r2SCAN+rVV10 predicts that SF6 adsorbed on Si(100)-(2×1), with one F on each dimer atom (coverage 0.85 per nm², intact) (remark: at best metastable, as a reacted form is lower in r2SCAN+rVV10) has a d_min(F_ads···F_surf), nonbonded of 2.86 Å and a largest S-F bond length change upon adsorption of 0.018 Å.